With PET-OMat-S (machine-learned potential), we obtain for Sn2GeSi3N8 in Pm, monoclinic a bulk modulus B of 171 GPa.